Within r²SCAN+rVV10, the etch step *Ru + *O → RuO(g) (the Ru is an adatom, and takes O from the terrace) on Ru(10-10) with 1.1 O per nm² on its terrace (0.92 nm² cell) (remark: a structure isn't fully relaxed; its electronic state is in doubt; r2SCAN+rVV10's magnetism here may be an artefact) is found to have a ruthenium-oxygen distance in the transition-state geometry, for the bond that forms of 2.44 Å, a Ru–O separation at the saddle point (shortest of 3 bonds broken in the reaction) of 2.02 Å, a length of the longest of 3 scissile Ru-O bonds in the transition-state geometry of 2.10 Å and a lower bound on ν‡, the imaginary frequency at the saddle point of 79 1/cm.